Calculations on a Sn dopant on a Si site (9-fold site) in TiPdSi2 (space group #11) (25% Sn) with PBE yield a density of states within about 0.4 eV of the Fermi level of 0.546 states/eV per atom.